Crystal & Space group & Case & Method & Calculated E$_{gap}$ [eV] \\
\hline
Pd$_{4}$PtRh & C2/m & (001) face, 4.2 Å film & r2SCAN & 0.0 \\
CsClF$_{6}$ & R-3 & (11-20) face, 15.8 Å film & HSEsol & 4.4 \\
Sc$_{4}$AsS$_{3}$ & I4/mmm & (100) face, 7.8 Å film & PBEsol & 0.0 \\
Mg$_{4}$Si$_{3}$GeP$_{2}$As$_{6}$ & P1 & - & HSE06 & 1.9 \\
In$_{2}$Ag$_{2}$Ba & P4/nmm & - & HSE06 & 0.0 \\
ZnCoRhTa & F-43m & (110) face, 8.5 Å film & HSE06 & 0.0 \\
Ni$_{8}$Sb & I4/mmm & (110) face, 10.6 Å film & HSE12s & 0.0 \\
Ti$_{4}$Hf$_{2}$SiGeO$_{16}$ & Immm & - & PBEsol0 & 4.1 \\
ThZrTiO6 & Cm & (010) surface, 3.9 Å film & HSE06 & 5.4 \\
VAgK$_{2}$S$_{4}$ & Fddd & (010) face, 6.4 Å film & r2SCAN & 1.5 \\
Al$_{2}$In$_{3}$N$_{2}$P$_{3}$ & Imm2 & (100) face, 3.8 Å film & HSE12s & 1.7 \\
LaAuAsH & P3m1 & - & HSE06 & 0.7 \\